Q: What does r2SCAN give for the (010) surface of CoNi2Te2 [Ibam] (15.5 Å film)?
A: The density of states within about 0.2 eV of the Fermi level is 0.672 states/eV per atom.

Task: estimate the WC result for the (110) surface of Ba-Hg compound BaHg2 [Imma] (film thickness 6.5 Å).
Answer: density of states within about 0.2 eV of the Fermi level 0.913 states/eV per atom

Task: estimate the HSE06 result for the (110) surface of WMoAl2 [P4mm] (11.4 Å film).
Answer: density of states within about 0.2 eV of the Fermi level 0.342 states/eV per atom

Task: estimate the r2SCAN result for a (110)-oriented film of ordered W0.4Mo0.6 (ca. 9 Å thick).
Answer: density of states within about 0.2 eV of the Fermi level 0.741 states/eV per atom

Q: What does PBEsol give for a (110) film of RhZn (about 10 Å thick, with Au for the outermost Rh) (remark: doubtful)?
A: The density of states within about 0.2 eV of the Fermi level is 0.432 states/eV per atom.

Task: estimate the HSE12s result for the Ti-Rh-Pd compound Ti4RhPd [P4/mmm].
Answer: density of states within about 0.2 eV of the Fermi level 0.483 states/eV per atom

Task: estimate the PBEsol result for the Pd-Au-Al compound PdAu2Al6 [Immm].
Answer: density of states within about 0.2 eV of the Fermi level 0.322 states/eV per atom

Task: estimate the HISS+SOC result for the (001) surface of Hf-Zr-Sn compound HfZrSn [Pnma] (film thickness 13.6 Å).
Answer: density of states within about 0.2 eV of the Fermi level 0.592 states/eV per atom